Compound & Space group & Case & Method & Density of states within about 0.4 eV of the Fermi level [states/eV per atom] \\
\hline
tetragonal Hf2ZrInC & P4/mmm, tetragonal & - & r2SCAN & 0.506 \\
tetragonal CaAuCuGe2 & I-4m2, tetragonal & neutral Cu-site vacancy, 25 atoms per supercell & HSE06 & 0.292 \\